Computed values

Calculations on Cu3V [Pm-3m] with HSE06 yield a single-crystal elastic constant C44 of 61.07 GPa, a maximum site-projected spin moment of 2.766 Bohr magnetons, a ν_VRH of 0.323, a polycrystalline longitudinal sound velocity of 4.798 km/s, an aggregate shear-wave velocity VS of 2.455 km/s and a θD from the mean sound velocity of 345.7 K. With r2SCAN, we obtain for BaAl2S4 [Ama2] a lowest ω_opt(Γ) (< 0 if imaginary) of -50.64 cm-1, an average ε∞ of 4.139 and a mean long-wavelength refractive index of 2.034. Calculations on Nb2Pt [I4/mcm] (at 12 GPa) with PET-MAD-S 1.6 (machine-learned potential) (remark: without LO-TO splitting) yield a top zone-centre optical mode of 290 cm-1. Calculations on MgGeN2 [R-3m] (-1% axial strain in the [11-20] direction) with PBEsol yield a cell volume per atom of 9 Å³/atom. Calculations on HfGeN2O [I4mm] with HSE12 yield a calculated smallest direct gap of 2.513 eV. Calculations on GaAl2BN4 [I-4] (-3% biaxial strain in the (001) plane) with SOGGA yield a calculated band gap of 3.1 eV. With r2SCAN, we obtain for Cd2Au2YMg [P-3m1] (under biaxial strain of +1.5% in the (0001) plane, other dimensions fixed) a ⟨dNN⟩ of 2.907 Å, a shortest Cd nearest-neighbour distance of 2.780 Å and a maximum distance from Cd to its first-shell neighbors of 3.500 Å. With HISS, we obtain for Ti2NbZrSi4 [Pm] a D(E) averaged from about 0.2 eV below to about 0.2 eV above EF of 0.360 states/eV per atom.